DFT results

compound	system	method	remark	result
amorphous In-Ga-Zn oxide (In:Ga:Zn = 1:3:2)	random atom, defect-free	LAK ΔSCF on r²SCAN geometries	not checked against measurements; a learned potential made the glass	Zn 2p BE shift vs. the defect-free film's Zn mean (average of the 6 sites with 5 O as bonded neighbors) 0.00 eV
amorphous phase of In-Ga-Zn-O with 2:1:1 cation stoichiometry	Zn atom (neighbours O at 1.93, 1.94, 1.95 and 1.99 Å; nearest metal Zn at 2.73 Å), sample 1, generated by quenching, no defect introduced	r²SCAN ΔSCF	not checked against measurements; a learned potential made the glass	ΔBE(Zn 2p) relative to the Zn mean in the defect-free film -0.35 eV